Simulation summary

According to r2SCAN meta-GGA, Ag3AuS2 (space group No. 214) has a ΔHf of -0.1 eV/atom. According to r2SCAN+U, bismuth chromite (BiCrO3) (space group No. 62) has a ΔHf of -1.9 eV/atom.